{"compound": "monoclinic C₁₄H₁₃NO", "space_group": "#7", "method": "r2SCAN+SOC", "energy separation of the spin-split valence bands [meV]": 0.00, "conduction band spin-splitting energy [meV]": 0.00}
{"compound": "triclinic C₁₃H₉ClN₄OS", "space_group": "#2", "method": "r2SCAN+SOC", "energy separation of the spin-split valence bands [meV]": 0.00, "valence-band spin-splitting constant [eV Å]": 0.00, "conduction band spin-splitting energy [meV]": 0.00, "k-linear conduction-band spin-splitting coefficient [eV Å]": 0.00}
{"compound": "monoclinic ordered Sb₂Se₁.₅S₁.₅", "space_group": "#11", "method": "r2SCAN+SOC", "energy separation of the spin-split valence bands [meV]": 0.00, "valence-band spin-splitting constant [eV Å]": 0.00, "conduction band spin-splitting energy [meV]": 0.00, "k-linear conduction-band spin-splitting coefficient [eV Å]": 0.00}
{"compound": "RbBiS2", "space_group": "R-3m", "method": "r2SCAN+SOC", "energy separation of the spin-split valence bands [meV]": 0.00, "valence-band spin-splitting constant [eV Å]": 0.00, "conduction band spin-splitting energy [meV]": 0.00, "k-linear conduction-band spin-splitting coefficient [eV Å]": 0.00}